Simulation summary

r2SCAN gives AgZn6Al (P4/mmm) a 450 nm reflectance of 74 %, a 550 nm reflectance of 88 %, a 633 nm reflectance of 90 % and a 650 nm reflectance of 90 %.
r2SCAN predicts that SrCaGa2Al2 (P-3m1) has a number of electrons in occupied 4s states per Ga atom of 1.1, an occupied Ga 4s band centre relative to E_F of -6.62 eV, a number of electrons in occupied 4p states per Ga atom of 2.8, an occupied Ga 4p band centre relative to E_F of -2.08 eV, a number of electrons in occupied 3p states per Al atom of 2.5 and an occupied Al 3p band centre relative to E_F of -2.36 eV.